First-principles data

[DFT (r2SCAN)] MgAl2O4 (space group Fd-3m), spinel structure, in shear on (111) along [11-2], other stresses relaxed: Mg-O bond length (most elongated bond of this type) under a shear strain of 0% = 1.938 angstrom, Mg-O bond length (most elongated bond of this type) under a shear strain of 1.4% = 1.941 angstrom, Mg-O bond length (most elongated bond of this type) under a shear strain of 3.5% = 1.944 angstrom, Mg-O bond length (most elongated bond of this type) under a shear strain of 7% = 1.950 angstrom, Mg-O bond length (most elongated bond of this type) under a shear strain of 10.5% = 1.957 angstrom, Mg-O bond length (most elongated bond of this type) under a shear strain of 14% = 1.964 angstrom